Computed values

Within optB86b-vdW, the (110) surface of La8Ag2Al (space group C2/m) (9.8 Å film) is found to have a workfunction of 2.94 eV.